Computed values

1. rutile GeO2 in P42/mnm, As on Ge's site next to N on O's site, charge +1, spin 1/2, about Cs symmetry, nucleus: N with 1 As at 1.88 Å and 2 Ge at 1.93 to 1.97 Å, part of the defect and with the most spin: DD-PBE0 on HSE06 geometries ¹⁴N Fermi contact hyperfine constant 35.1 MHz, nitrogen-14 anisotropic hyperfine parameter (A∥ − a)/2 42.5 MHz, quadrupolar coupling constant CQ for nitrogen-14 3.32 MHz, spin-up minus spin-down electron count in the atom's Voronoi cell 0.893 electrons